Relaxed structures from a DFT study of W on Hf's site near the interface of amorphous HfO2 on monolayer WS2

They can include metastable forms and reference structures, such as a clean host or a free molecule. Learned potentials proposed many of the starting structures, and made any amorphous part.

A periodic cell (H8Hf45O96S32W17), relaxed in r2SCAN+rVV10:
198
Lattice="12.6808 0 0 0 10.9819 0 0 0 19.6542" pbc="T T T"
S 1.294 1.333 1.528
S 4.448 1.333 1.541
S 7.614 1.347 1.486
S 6.031 4.076 1.521
S 9.224 4.066 1.515
S 12.393 4.065 1.524
S 1.296 6.82 1.513
S 4.443 6.844 1.545
S 7.617 6.828 1.506
S 10.804 6.815 1.482
S 2.887 9.581 1.529
S 6.03 9.585 1.544
S 9.216 9.591 1.528
S 12.406 9.585 1.491
S 10.799 1.336 1.553
S 2.866 4.074 1.55
W 10.83 8.643 3.044
W 2.856 0.419 3.105
W 6.064 0.435 3.096
W 9.161 0.442 3.085
W 12.403 0.406 3.086
W 1.286 3.153 3.109
W 4.455 3.167 3.102
W 7.626 3.162 3.073
W 10.796 3.182 3.1
W 2.879 5.912 3.098
W 6.036 5.909 3.084
W 9.219 5.911 3.058
W 12.375 5.91 3.067
W 1.29 8.656 3.07
W 4.457 8.663 3.109
W 7.609 8.657 3.076
S 6.054 4.084 4.646
S 9.204 4.093 4.649
S 1.283 6.825 4.642
S 7.636 6.826 4.629
S 10.788 6.825 4.612
S 9.226 9.543 4.59
S 12.393 9.549 4.618
S 1.27 1.321 4.665
S 4.46 1.331 4.663
S 10.77 1.328 4.656
S 7.619 1.363 4.679
S 2.88 4.084 4.669
S 12.385 4.103 4.651
S 4.466 6.824 4.667
S 2.861 9.563 4.66
S 6.052 9.577 4.671
H 8.973 10.101 6.667
H 11.32 7.427 6.862
H 8.972 3.385 7.141
O 2.486 2.087 7.247
O 11.957 10.711 7.296
O 12.03 2.603 7.373
H 6.273 5.406 7.427
O 12.137 7.529 7.372
O 9.177 10.734 7.368
Hf 10.704 1.204 7.51
O 1.639 4.814 7.648
O 6.621 6.3 7.583
O 5.302 3.874 7.844
O 4.236 9.771 7.842
O 8.922 2.825 7.938
O 3.603 6.787 7.936
O 1.926 9.778 8.074
O 5.153 1.078 8.283
Hf 1.018 2.892 8.344
Hf 3.106 0.612 8.366
Hf 3.597 4.734 8.379
O 11.019 5.012 8.351
Hf 12.566 9.29 8.435
O 7.531 8.971 8.501
Hf 0.106 5.846 8.569
Hf 6.605 2.602 8.678
W 3.172 8.376 8.718
Hf 5.947 10.193 8.883
O 1.296 7.578 9.074
O 7.481 0.658 9.25
O 1.082 1.159 9.319
Hf 7.193 7.029 9.265
O 10.441 0.73 9.427
O 9.103 6.437 9.425
O 10.7 8.853 9.415
Hf 9.074 10.067 9.408
O 3 3.204 9.611
O 7.468 4.421 9.573
Hf 9.612 4.4 9.606
O 5.262 8.124 9.579
O 0.575 4.281 9.892
O 3.745 5.503 10.262
O 3.191 0.222 10.367
O 12.198 6.569 10.449
O 0.414 9.749 10.369
O 5.959 2.539 10.539
O 11.125 3.196 10.585
O 3.018 8.29 10.675
O 5.803 10.571 10.814
O 8.439 8.537 10.864
O 8.561 2.656 10.999
Hf 10.197 7.347 10.96
O 6.49 6.239 11.114
Hf 1.177 0.546 11.21
Hf 0.824 7.988 11.205
Hf 10.318 1.569 11.318
Hf 4.633 7.012 11.293
O 8.877 10.93 11.326
O 10.26 5.344 11.379
Hf 7.118 1.073 11.454
Hf 3.002 3.976 11.526
Hf 6.866 4.163 11.586
Hf 12.211 4.674 11.65
Hf 4.067 10.268 11.931
O 1.529 5.372 11.998
O 1.816 2.301 12.126
O 11.622 8.284 12.139
O 12.052 0.775 12.206
O 4.934 4.19 12.354
O 5.187 8.624 12.513
O 2.082 10.227 12.485
Hf 8.269 9.296 12.784
O 8.224 4.687 13.047
O 9.289 7.394 13.004
O 1.544 7.882 13.022
O 4.569 0.719 13.076
O 6.908 2.434 13.061
O 3.769 6.538 13.107
O 7.133 10.87 13.202
O 9.818 1.706 13.301
O 12.316 3.581 13.38
O 9.96 9.837 13.543
O 12.202 6.162 13.639
O 2.825 4.019 13.731
Hf 1.822 6.075 13.997
Hf 11.063 7.943 14.097
Hf 11.189 0.374 14.152
Hf 1.344 2.602 14.17
O 6.044 5.956 14.192
Hf 8.565 3.033 14.313
Hf 8.068 6.298 14.414
Hf 5.018 7.727 14.359
O 7.185 8.319 14.399
Hf 1.624 9.454 14.397
Hf 5.95 0.91 14.502
Hf 4.685 4.461 14.492
O 12.268 9.593 14.551
O 1.732 0.549 14.674
O 3.584 9.125 14.844
O 10.01 6.17 15.146
O 4.821 2.502 15.186
Hf 11.589 4.795 15.178
O 0.97 4.581 15.334
O 12.46 1.77 15.364
O 1.393 7.545 15.375
O 10.215 3.283 15.476
O 7.816 4.54 15.526
O 3.498 5.894 15.464
O 7.557 1.805 15.576
O 5.726 10.32 15.698
O 10.201 0.551 15.822
O 9.946 8.711 15.883
O 2.281 2.603 16.129
O 12.004 6.589 16.382
O 5.261 7.81 16.377
O 7.875 6.941 16.487
O 5.308 4.53 16.613
Hf 7.099 8.898 16.62
O 1.659 9.683 16.644
Hf 1.294 0.733 16.733
Hf 3.921 9.531 16.866
Hf 11.239 2.109 17.06
Hf 4.247 2.466 17.14
Hf 10.19 7.119 17.131
O 11.849 4.118 17.166
O 8.098 10.537 17.158
O 3.353 0.543 17.323
Hf 1.247 4.002 17.312
Hf 0.847 7.749 17.251
O 12.088 0.134 17.416
Hf 7.226 5.085 17.358
Hf 10.273 10.194 17.37
Hf 3.832 6.019 17.463
Hf 7.761 1.562 17.559
O 1.648 5.947 17.836
O 3.083 7.936 17.808
O 11.62 8.469 17.942
O 5.813 1.584 17.952
O 0.555 2.23 18.022
O 3.268 4.028 18.056
O 9.768 1.278 18.205
O 7.856 3.448 18.152
O 9.187 5.669 18.241
O 5.672 9.434 18.158
O 8.966 8.523 18.255
O 5.693 6.096 18.526
H 5.862 10.274 18.603
H 9.552 4.911 18.714
H 5.853 6.805 19.161
H 8.858 8.415 19.208

A periodic cell (H8Hf45O96S32W17), relaxed in r2SCAN+rVV10:
198
Lattice="12.6808 0 0 0 10.9819 0 0 0 19.6542" pbc="T T T"
S 1.282 1.388 1.534
S 4.434 1.398 1.527
S 7.604 1.391 1.506
S 10.805 1.397 1.531
S 2.855 4.13 1.548
S 6.017 4.135 1.515
S 9.211 4.12 1.518
S 12.382 4.128 1.524
S 1.293 6.885 1.492
S 4.427 6.894 1.544
S 7.607 6.881 1.488
S 10.791 6.863 1.485
S 2.872 9.643 1.517
S 6.017 9.643 1.542
S 12.392 9.641 1.49
S 9.197 9.651 1.518
W 10.802 8.702 3.035
W 2.864 0.48 3.103
W 6.019 0.487 3.092
W 9.201 0.497 3.075
W 12.376 0.466 3.089
W 1.275 3.215 3.107
W 4.447 3.217 3.098
W 7.608 3.224 3.068
W 10.789 3.219 3.095
W 2.847 5.97 3.093
W 6.042 5.974 3.076
W 9.183 5.967 3.054
W 12.396 5.982 3.063
W 1.287 8.701 3.064
W 4.438 8.724 3.1
W 7.601 8.694 3.066
S 7.609 1.401 4.646
S 6.04 4.147 4.643
S 9.192 4.149 4.636
S 12.371 4.165 4.646
S 7.623 6.884 4.638
S 10.773 6.877 4.595
S 9.208 9.602 4.582
S 12.378 9.597 4.608
S 1.262 1.376 4.658
S 4.448 1.396 4.671
S 10.774 1.384 4.655
S 2.871 4.142 4.664
S 1.28 6.892 4.655
S 4.45 6.878 4.65
S 2.85 9.62 4.658
S 6.038 9.631 4.659
H 8.951 10.138 6.687
H 11.271 7.396 6.838
H 8.967 3.404 7.17
O 2.524 2.114 7.255
O 12.042 2.592 7.33
O 11.867 10.695 7.255
O 12.078 7.505 7.36
O 9.137 10.796 7.369
Hf 10.681 1.229 7.542
H 6.282 5.404 7.473
O 6.567 6.318 7.635
O 1.64 4.84 7.668
O 5.304 3.844 7.845
O 8.914 2.802 7.934
O 3.615 6.808 7.856
O 1.837 9.825 7.964
O 4.213 9.753 7.95
O 5.168 1.054 8.283
Hf 1.017 2.894 8.321
Hf 3.124 0.61 8.374
Hf 3.602 4.691 8.384
O 10.99 4.966 8.355
Hf 12.494 9.289 8.403
W 2.959 8.326 8.528
O 7.59 8.962 8.465
Hf 0.054 5.828 8.588
Hf 6.603 2.564 8.685
Hf 5.961 10.128 8.912
O 1.169 7.583 9.095
O 7.489 0.64 9.283
O 1.057 1.173 9.296
Hf 7.221 7.019 9.314
O 10.455 0.721 9.446
O 10.688 8.838 9.422
Hf 9.072 10.062 9.414
O 9.14 6.419 9.459
O 2.991 3.198 9.614
O 7.475 4.412 9.577
Hf 9.601 4.379 9.651
O 5.521 8.175 9.74
O 0.547 4.266 9.877
O 3.783 5.482 10.239
O 0.386 9.777 10.326
O 3.158 0.26 10.37
O 5.962 2.528 10.543
O 12.183 6.548 10.491
O 3.009 8.282 10.52
O 11.128 3.174 10.606
O 5.766 10.618 10.826
O 8.439 8.522 10.875
O 8.568 2.649 11.01
Hf 10.199 7.322 10.993
Hf 1.157 0.557 11.185
O 6.465 6.186 11.152
Hf 4.62 7.072 11.219
Hf 0.799 8.033 11.201
Hf 10.318 1.553 11.343
O 8.884 10.912 11.344
O 10.255 5.316 11.417
Hf 7.125 1.058 11.46
Hf 3.023 3.966 11.538
Hf 6.854 4.152 11.595
Hf 12.214 4.655 11.66
Hf 4.043 10.293 11.925
O 1.534 5.322 11.998
O 1.811 2.298 12.122
O 12.05 0.763 12.228
O 11.623 8.298 12.157
O 4.934 4.113 12.383
O 2.04 10.193 12.445
O 5.107 8.634 12.524
Hf 8.273 9.28 12.793
O 9.294 7.377 13.017
O 1.577 7.856 12.991
O 4.518 0.71 13.119
O 6.909 2.401 13.077
O 8.218 4.661 13.062
O 3.782 6.487 13.065
O 7.105 10.836 13.196
O 9.811 1.681 13.321
O 12.306 3.559 13.395
O 12.199 6.144 13.623
O 9.956 9.818 13.569
O 2.822 3.995 13.743
Hf 1.834 6.054 13.977
Hf 11.068 7.92 14.119
Hf 11.189 0.352 14.168
Hf 1.34 2.581 14.167
O 6.042 5.924 14.206
Hf 8.559 3.013 14.327
Hf 4.987 7.681 14.337
Hf 8.058 6.276 14.416
O 7.167 8.294 14.383
Hf 1.626 9.434 14.378
Hf 5.942 0.894 14.501
Hf 4.685 4.432 14.491
O 12.27 9.569 14.57
O 1.723 0.527 14.663
O 3.578 9.112 14.847
O 4.824 2.483 15.204
Hf 11.588 4.777 15.167
O 9.999 6.143 15.15
O 0.969 4.57 15.331
O 1.399 7.53 15.35
O 12.457 1.748 15.375
O 3.508 5.897 15.443
O 10.214 3.263 15.485
O 7.813 4.519 15.542
O 7.551 1.782 15.588
O 5.726 10.318 15.718
O 10.196 0.531 15.838
O 9.93 8.694 15.897
O 2.274 2.581 16.129
O 11.996 6.605 16.333
O 5.252 7.794 16.358
O 7.865 6.926 16.489
O 5.298 4.515 16.627
Hf 7.088 8.882 16.601
O 1.656 9.666 16.636
Hf 1.285 0.713 16.729
Hf 3.918 9.514 16.858
Hf 11.232 2.097 17.065
Hf 10.185 7.097 17.13
Hf 4.239 2.445 17.15
O 11.843 4.118 17.165
Hf 0.845 7.739 17.228
O 8.09 10.511 17.189
O 3.344 0.525 17.328
Hf 1.241 3.987 17.305
O 12.083 0.116 17.431
Hf 7.212 5.07 17.363
Hf 3.826 6.007 17.45
Hf 10.268 10.175 17.384
Hf 7.75 1.542 17.567
O 1.636 5.937 17.82
O 3.079 7.921 17.803
O 11.626 8.441 17.944
O 5.804 1.57 17.973
O 0.544 2.218 18.021
O 3.256 4.016 18.055
O 9.76 1.27 18.218
O 7.838 3.433 18.166
O 9.178 5.653 18.248
O 5.674 9.376 18.163
O 8.983 8.496 18.273
O 5.678 6.111 18.526
H 5.877 10.2 18.628
H 9.542 4.883 18.701
H 5.835 6.895 19.067
H 8.873 8.34 19.218

A periodic cell (H8Hf45O96S32W17, charge +1, net moment 1 μB), relaxed in r2SCAN+rVV10:
198
Lattice="12.6808 0 0 0 10.9819 0 0 0 19.6542" pbc="T T T"
S 1.275 1.344 1.53
S 4.428 1.349 1.531
S 7.601 1.347 1.507
S 10.793 1.353 1.539
S 2.849 4.084 1.544
S 6.013 4.09 1.514
S 9.207 4.078 1.516
S 12.379 4.08 1.518
S 1.281 6.835 1.508
S 4.421 6.85 1.544
S 7.6 6.837 1.5
S 10.788 6.826 1.486
S 2.868 9.595 1.523
S 6.012 9.592 1.542
S 9.197 9.606 1.519
S 12.385 9.595 1.491
W 10.8 8.661 3.042
W 2.851 0.433 3.103
W 6.021 0.437 3.093
W 9.187 0.443 3.079
W 12.374 0.42 3.088
W 1.27 3.17 3.107
W 4.441 3.176 3.097
W 7.608 3.18 3.069
W 10.79 3.187 3.095
W 2.852 5.92 3.095
W 6.024 5.923 3.078
W 9.192 5.924 3.055
W 12.374 5.922 3.067
W 1.277 8.665 3.068
W 4.438 8.673 3.104
W 7.602 8.663 3.07
S 10.768 1.342 4.65
S 7.604 1.358 4.648
S 6.035 4.099 4.643
S 9.189 4.106 4.638
S 1.268 6.84 4.644
S 7.616 6.838 4.629
S 10.772 6.836 4.606
S 9.206 9.557 4.592
S 12.372 9.556 4.617
S 1.254 1.332 4.66
S 4.44 1.348 4.665
S 2.864 4.093 4.668
S 12.369 4.114 4.653
S 4.445 6.832 4.659
S 2.845 9.577 4.659
S 6.035 9.584 4.662
H 8.969 10.103 6.69
H 11.244 7.415 6.96
O 2.486 2.074 7.233
H 9 3.395 7.158
O 12.04 2.592 7.347
O 11.95 10.697 7.286
H 6.279 5.401 7.45
O 12.109 7.52 7.377
O 9.176 10.754 7.372
Hf 10.713 1.199 7.549
O 1.643 4.804 7.641
O 6.634 6.298 7.578
O 5.308 3.873 7.839
O 8.937 2.809 7.933
O 3.605 6.781 7.922
O 4.238 9.775 7.859
O 1.925 9.771 8.057
O 5.16 1.077 8.28
Hf 1.021 2.883 8.337
O 11.018 4.999 8.345
Hf 3.111 0.61 8.371
Hf 3.6 4.724 8.38
Hf 12.565 9.283 8.439
O 7.544 8.973 8.496
Hf 0.105 5.835 8.571
Hf 6.609 2.597 8.687
W 3.166 8.366 8.707
Hf 5.957 10.193 8.89
O 1.292 7.574 9.059
O 7.49 0.659 9.257
O 1.085 1.152 9.314
Hf 7.203 7.03 9.266
O 10.464 0.715 9.449
O 9.11 6.434 9.429
O 10.701 8.848 9.416
Hf 9.079 10.063 9.423
O 3.001 3.194 9.601
O 7.476 4.412 9.571
Hf 9.617 4.395 9.617
O 5.277 8.123 9.576
O 0.574 4.273 9.883
O 3.758 5.492 10.257
O 3.195 0.209 10.365
O 12.201 6.561 10.447
O 0.42 9.742 10.367
O 5.961 2.536 10.543
O 11.131 3.188 10.588
O 3.016 8.278 10.661
O 5.807 10.569 10.817
O 8.442 8.535 10.866
O 8.566 2.653 11.007
Hf 10.201 7.34 10.968
O 6.495 6.234 11.108
Hf 1.179 0.54 11.21
Hf 0.824 7.979 11.206
Hf 10.324 1.567 11.337
Hf 4.638 7.01 11.287
O 8.884 10.928 11.335
O 10.267 5.337 11.382
Hf 7.122 1.071 11.463
Hf 3.012 3.965 11.527
Hf 6.872 4.161 11.589
Hf 12.219 4.666 11.653
Hf 4.073 10.271 11.939
O 1.539 5.361 11.99
O 1.823 2.295 12.123
O 11.628 8.28 12.142
O 12.06 0.768 12.217
O 4.941 4.185 12.356
O 5.185 8.62 12.51
O 2.088 10.224 12.485
Hf 8.278 9.294 12.789
O 8.229 4.685 13.05
O 9.295 7.39 13.006
O 1.55 7.877 13.017
O 4.577 0.729 13.074
O 6.913 2.433 13.067
O 3.774 6.533 13.1
O 7.136 10.865 13.206
O 9.825 1.699 13.314
O 12.321 3.571 13.381
O 12.208 6.151 13.625
O 9.969 9.831 13.551
O 2.833 4.011 13.729
Hf 1.832 6.068 13.991
Hf 11.074 7.933 14.103
Hf 11.198 0.365 14.163
Hf 1.352 2.594 14.171
O 6.048 5.949 14.194
Hf 8.572 3.033 14.316
Hf 8.071 6.294 14.415
Hf 5.02 7.719 14.356
O 7.188 8.316 14.398
Hf 1.633 9.449 14.395
Hf 5.956 0.911 14.504
Hf 4.692 4.452 14.492
O 12.276 9.581 14.564
O 1.736 0.544 14.677
O 3.597 9.132 14.84
O 10.011 6.161 15.145
O 4.829 2.499 15.195
Hf 11.597 4.79 15.169
O 0.976 4.577 15.33
O 12.467 1.767 15.373
O 1.422 7.54 15.369
O 10.22 3.28 15.482
O 7.82 4.535 15.533
O 3.508 5.886 15.459
O 7.564 1.802 15.576
O 5.737 10.326 15.709
O 10.207 0.547 15.833
O 9.938 8.711 15.892
O 2.288 2.599 16.133
O 12.009 6.612 16.341
O 5.269 7.81 16.373
O 7.877 6.938 16.489
O 5.312 4.525 16.628
Hf 7.109 8.901 16.608
O 1.668 9.68 16.644
Hf 1.3 0.729 16.737
Hf 3.929 9.528 16.864
Hf 11.245 2.112 17.063
Hf 4.253 2.462 17.148
Hf 10.195 7.112 17.123
O 11.854 4.129 17.166
Hf 0.854 7.749 17.239
O 8.105 10.535 17.184
O 3.359 0.54 17.334
Hf 1.252 4.001 17.308
O 12.094 0.131 17.43
Hf 7.224 5.085 17.358
Hf 10.28 10.19 17.376
Hf 3.836 6.015 17.458
Hf 7.769 1.565 17.554
O 1.647 5.948 17.835
O 3.095 7.934 17.813
O 11.629 8.455 17.948
O 5.822 1.581 17.967
O 0.557 2.235 18.028
O 3.271 4.026 18.065
O 9.772 1.289 18.218
O 7.85 3.451 18.171
O 9.193 5.669 18.25
O 5.686 9.423 18.164
O 8.977 8.511 18.263
O 5.694 6.123 18.533
H 5.882 10.277 18.578
H 9.565 4.885 18.671
H 5.856 6.929 19.039
H 8.86 8.351 19.205

A periodic cell (H8Hf45O96S32W17, charge +1, net moment 1 μB), relaxed in r2SCAN+rVV10:
198
Lattice="12.6808 0 0 0 10.9819 0 0 0 19.6542" pbc="T T T"
S 1.283 1.384 1.528
S 4.436 1.389 1.528
S 7.608 1.387 1.503
S 10.801 1.392 1.534
S 2.857 4.123 1.542
S 6.021 4.127 1.511
S 9.214 4.115 1.513
S 12.387 4.118 1.515
S 1.289 6.873 1.502
S 4.43 6.888 1.538
S 7.607 6.876 1.495
S 10.795 6.863 1.48
S 2.877 9.636 1.517
S 6.022 9.633 1.537
S 9.205 9.646 1.51
S 12.394 9.635 1.484
W 10.808 8.701 3.034
W 2.86 0.473 3.099
W 6.028 0.477 3.089
W 9.195 0.481 3.073
W 12.382 0.459 3.084
W 1.278 3.209 3.104
W 4.449 3.215 3.095
W 7.615 3.218 3.066
W 10.798 3.225 3.091
W 2.861 5.959 3.09
W 6.032 5.962 3.073
W 9.198 5.961 3.051
W 12.382 5.96 3.061
W 1.286 8.704 3.06
W 4.447 8.712 3.097
W 7.612 8.702 3.065
S 7.613 1.396 4.644
S 10.774 1.38 4.645
S 6.043 4.139 4.64
S 9.197 4.144 4.635
S 12.376 4.154 4.649
S 1.276 6.88 4.638
S 7.623 6.878 4.626
S 10.778 6.876 4.596
S 9.216 9.597 4.586
S 12.381 9.593 4.609
S 1.262 1.371 4.657
S 4.448 1.387 4.663
S 2.872 4.134 4.665
S 4.455 6.872 4.651
S 2.855 9.615 4.652
S 6.044 9.622 4.656
H 8.942 10.126 6.703
H 11.248 7.393 6.888
O 2.52 2.099 7.248
H 8.98 3.4 7.178
O 12.044 2.58 7.321
O 11.875 10.688 7.259
O 12.079 7.503 7.369
O 9.14 10.789 7.374
H 6.277 5.388 7.476
Hf 10.681 1.221 7.556
O 6.551 6.308 7.626
O 1.637 4.827 7.66
O 5.298 3.837 7.839
O 3.568 6.828 7.82
O 8.92 2.792 7.936
O 4.206 9.746 7.98
O 1.843 9.773 7.953
O 5.163 1.046 8.285
Hf 1.015 2.882 8.32
O 10.987 4.956 8.348
Hf 3.119 0.603 8.378
Hf 3.598 4.685 8.381
Hf 12.481 9.286 8.421
O 7.585 8.961 8.47
Hf 0.049 5.812 8.588
W 2.977 8.323 8.579
Hf 6.601 2.563 8.692
Hf 5.966 10.133 8.923
O 1.19 7.573 9.087
O 7.488 0.64 9.284
O 1.069 1.154 9.29
Hf 7.217 7.017 9.3
O 10.683 8.832 9.426
Hf 9.07 10.06 9.426
O 10.465 0.71 9.454
O 9.133 6.415 9.456
O 2.994 3.199 9.606
O 7.47 4.404 9.573
Hf 9.597 4.374 9.652
O 5.485 8.154 9.711
O 0.549 4.257 9.876
O 3.772 5.502 10.222
O 0.401 9.761 10.335
O 3.165 0.247 10.37
O 5.958 2.523 10.546
O 12.174 6.542 10.476
O 3.022 8.298 10.546
O 11.126 3.171 10.602
O 5.779 10.601 10.834
O 8.434 8.523 10.878
O 8.566 2.649 11.011
Hf 10.189 7.317 10.998
O 6.481 6.191 11.146
Hf 1.161 0.553 11.193
Hf 4.642 7.053 11.24
Hf 0.786 8.008 11.211
O 8.883 10.915 11.348
Hf 10.319 1.552 11.35
O 10.252 5.311 11.416
Hf 7.122 1.06 11.471
Hf 3.013 3.975 11.534
Hf 6.856 4.149 11.598
Hf 12.211 4.652 11.662
Hf 4.05 10.29 11.936
O 1.53 5.344 11.985
O 1.81 2.305 12.115
O 12.053 0.761 12.229
O 11.621 8.291 12.153
O 4.928 4.136 12.368
O 5.123 8.63 12.522
O 2.051 10.212 12.459
Hf 8.273 9.283 12.8
O 9.293 7.378 13.019
O 1.57 7.869 12.994
O 4.537 0.72 13.107
O 6.905 2.413 13.078
O 8.217 4.666 13.062
O 3.773 6.501 13.066
O 7.116 10.846 13.209
O 9.813 1.684 13.324
O 12.307 3.559 13.392
O 12.197 6.142 13.611
O 9.961 9.817 13.569
O 2.819 4.004 13.734
Hf 1.832 6.062 13.977
Hf 11.069 7.92 14.127
Hf 11.19 0.352 14.173
Hf 1.341 2.586 14.169
O 6.037 5.929 14.199
Hf 8.56 3.019 14.328
Hf 4.987 7.688 14.345
Hf 8.055 6.279 14.418
O 7.166 8.3 14.389
Hf 1.628 9.444 14.383
Hf 5.943 0.9 14.508
Hf 4.683 4.436 14.489
O 12.271 9.569 14.576
O 1.724 0.537 14.669
O 3.585 9.128 14.844
O 9.993 6.142 15.15
O 4.82 2.489 15.205
Hf 11.587 4.783 15.161
O 0.967 4.579 15.328
O 12.457 1.756 15.378
O 3.51 5.9 15.441
O 1.419 7.537 15.35
O 10.213 3.269 15.486
O 7.808 4.522 15.543
O 7.551 1.789 15.589
O 5.728 10.325 15.725
O 10.196 0.537 15.842
O 9.917 8.701 15.901
O 2.273 2.592 16.132
O 11.991 6.642 16.294
O 5.253 7.801 16.364
O 7.861 6.929 16.491
O 5.295 4.519 16.631
Hf 7.094 8.89 16.602
O 1.657 9.675 16.637
Hf 1.284 0.723 16.735
Hf 3.92 9.524 16.861
Hf 11.23 2.109 17.066
Hf 10.181 7.1 17.126
Hf 4.238 2.457 17.153
O 11.839 4.14 17.163
Hf 0.842 7.752 17.222
O 8.091 10.522 17.2
O 3.343 0.535 17.335
Hf 1.238 4 17.303
O 12.082 0.124 17.437
Hf 7.207 5.077 17.363
Hf 3.824 6.017 17.447
Hf 10.265 10.182 17.387
Hf 7.75 1.553 17.566
O 1.627 5.951 17.817
O 3.082 7.931 17.809
O 5.804 1.58 17.978
O 0.537 2.234 18.024
O 11.62 8.439 17.95
O 3.252 4.029 18.06
O 9.76 1.284 18.222
O 7.835 3.443 18.177
O 5.677 9.386 18.169
O 9.177 5.662 18.255
O 8.973 8.497 18.272
O 5.676 6.127 18.531
H 5.882 10.225 18.606
H 9.545 4.875 18.675
H 5.835 6.953 19.006
H 8.851 8.315 19.209

A periodic cell (H8Hf45O96S32W17, charge +2), relaxed in r2SCAN+rVV10:
198
Lattice="12.6808 0 0 0 10.9819 0 0 0 19.6542" pbc="T T T"
S 2.021 1.497 1.498
S 8.286 1.501 1.516
S 11.499 1.488 1.453
S 0.426 4.225 1.473
S 9.89 4.223 1.482
S 2.018 6.978 1.512
S 8.282 6.98 1.528
S 11.5 6.956 1.451
S 0.437 9.722 1.452
S 3.598 9.742 1.535
S 9.902 9.726 1.463
S 5.16 1.511 1.566
S 3.598 4.251 1.564
S 6.717 4.253 1.562
S 5.149 7.019 1.618
S 6.723 9.749 1.557
W 0.409 0.572 3.026
W 9.915 0.575 3.019
W 11.499 3.321 3.026
W 0.406 6.057 3.036
W 9.906 6.062 3.034
W 11.516 8.802 3
W 3.57 0.583 3.107
W 6.742 0.587 3.125
W 1.987 3.319 3.077
W 5.157 3.331 3.142
W 8.326 3.33 3.081
W 3.562 6.073 3.131
W 6.739 6.075 3.14
W 1.995 8.814 3.065
W 5.153 8.837 3.141
W 8.33 8.815 3.075
S 1.954 1.488 4.633
S 8.378 1.499 4.646
S 11.495 1.489 4.563
S 0.383 4.234 4.611
S 9.935 4.245 4.612
S 1.947 6.991 4.646
S 11.492 6.97 4.565
S 0.394 9.727 4.58
S 9.96 9.715 4.569
S 5.15 1.493 4.693
S 3.54 4.237 4.69
S 6.763 4.237 4.693
S 5.146 6.995 4.705
S 8.362 6.989 4.651
S 3.542 9.736 4.676
S 6.765 9.732 4.684
H 8.344 9.94 6.68
H 11.297 8.415 6.856
H 8.624 3.471 7.081
O 12.142 8.144 7.24
O 11.623 10.788 7.154
O 8.817 10.512 7.291
Hf 10.234 1.113 7.371
O 11.433 2.618 7.35
H 6.01 5.548 7.367
O 1.918 10.715 7.513
O 2.001 2.859 7.586
O 6.564 6.318 7.564
O 3.518 6.434 7.639
O 5.027 3.862 7.804
O 8.558 2.892 7.86
O 1.122 5.12 8.037
O 4.799 1.077 8.094
O 3.97 9.198 8.104
Hf 0.318 9.898 8.182
Hf 3.183 4.409 8.338
Hf 12.433 6.435 8.381
Hf 2.777 1.213 8.532
O 11.16 4.938 8.512
Hf 6.406 2.715 8.634
Hf 0.129 3.254 8.583
O 7.133 8.927 8.594
O 1.446 7.918 8.748
Hf 5.676 10.342 8.742
W 3.344 7.712 8.859
O 7.168 0.721 9.134
O 10.083 0.678 9.286
O 0.657 1.345 9.307
O 9.02 6.347 9.355
Hf 7.054 6.88 9.354
O 10.376 8.728 9.436
Hf 8.834 9.912 9.36
Hf 9.466 4.354 9.632
O 7.258 4.485 9.574
O 5.033 7.532 9.717
O 3.183 2.973 9.81
O 3.292 5.573 10.114
O 0.267 9.814 10.203
O 2.862 0.176 10.299
O 12.257 6.663 10.343
O 11.029 3.102 10.373
O 5.785 2.548 10.491
O 0.729 3.884 10.459
O 5.497 10.521 10.67
O 2.891 8.105 10.808
O 8.418 2.685 10.891
Hf 10.042 7.365 10.936
O 8.201 8.41 10.861
Hf 0.924 0.587 11.187
Hf 10.108 1.515 11.195
O 8.623 10.88 11.223
O 10.195 5.32 11.311
O 6.429 6.178 11.273
Hf 0.728 8.142 11.258
Hf 6.876 1.022 11.357
Hf 2.572 3.899 11.516
Hf 6.664 4.129 11.592
Hf 4.451 6.596 11.556
Hf 12.108 4.715 11.787
Hf 3.765 10.079 11.791
O 11.794 0.726 12.133
O 1.341 5.502 12.123
O 11.473 8.258 12.114
O 4.66 4.484 12.208
O 1.718 2.126 12.262
O 4.99 8.494 12.427
O 1.743 10.086 12.389
Hf 8.046 9.248 12.757
O 4.275 0.462 13.039
O 6.643 2.396 12.961
O 8.052 4.627 13.026
O 9.126 7.355 12.992
O 1.269 7.85 13.112
O 6.873 10.827 13.084
O 9.58 1.678 13.188
O 12.148 3.502 13.36
O 3.553 6.556 13.427
O 9.736 9.816 13.494
O 2.62 3.983 13.702
O 11.954 6.096 13.681
Hf 10.943 0.375 14.12
Hf 1.586 6.049 14.114
Hf 10.853 7.932 14.085
Hf 1.183 2.529 14.233
O 5.828 6.009 14.227
Hf 8.347 2.963 14.271
Hf 5.656 0.822 14.417
Hf 7.879 6.248 14.395
Hf 4.923 7.892 14.386
O 7.064 8.303 14.404
Hf 1.385 9.417 14.44
Hf 4.43 4.532 14.545
O 12.035 9.61 14.517
O 1.568 0.481 14.704
O 3.326 9.049 14.899
O 4.596 2.471 15.103
Hf 11.353 4.731 15.238
O 9.805 6.136 15.171
O 12.262 1.697 15.36
O 9.988 3.205 15.444
O 0.721 4.489 15.365
O 7.316 1.705 15.462
O 7.589 4.483 15.481
O 1.085 7.516 15.453
O 5.525 10.155 15.565
O 3.111 5.639 15.657
O 9.982 0.509 15.808
O 9.802 8.662 15.872
O 2.09 2.546 16.156
O 5.04 7.743 16.425
O 11.782 6.438 16.53
O 7.671 6.888 16.487
O 5.096 4.45 16.611
Hf 6.886 8.837 16.67
O 1.438 9.615 16.716
Hf 1.108 0.662 16.766
Hf 3.674 9.43 16.915
Hf 11.042 2.016 17.067
Hf 4.059 2.412 17.093
Hf 9.968 7.069 17.139
O 7.902 10.473 17.098
O 11.623 3.998 17.199
O 3.173 0.476 17.315
Hf 7.029 5.014 17.332
Hf 0.61 7.665 17.346
O 11.881 0.067 17.416
Hf 7.587 1.498 17.438
Hf 1.035 3.933 17.354
Hf 10.075 10.133 17.375
Hf 3.593 5.906 17.563
O 5.649 1.493 17.856
O 2.854 7.845 17.876
O 0.369 2.146 18.048
O 1.411 5.857 17.965
O 11.394 8.422 17.978
O 7.695 3.369 18.083
O 3.063 3.909 18.118
O 9.563 1.184 18.205
O 5.453 9.486 18.156
O 8.968 5.618 18.256
O 8.729 8.493 18.27
O 5.5 5.948 18.55
H 5.614 10.391 18.474
H 9.361 4.843 18.679
H 8.623 8.273 19.204
H 5.65 6.599 19.252
